cubic CsSnBr3 (Pm-3m)
functional: PBE+SOC
bulk modulus: 19 GPa

Zn2Cd4S3Se3 (P3m1, no. 156)
functional: PET-OMAD-S+D3(BJ) (machine-learned potential)
bulk modulus: 63 GPa

AgAsF4 (Cmmm, no. 65)
functional: PET-MAD-S 1.6 (machine-learned potential)
bulk modulus: 58 GPa

SnGe2SiO8 (Cmmm, no. 65)
functional: rigid-ion Morse (force field)
bulk modulus: 265 GPa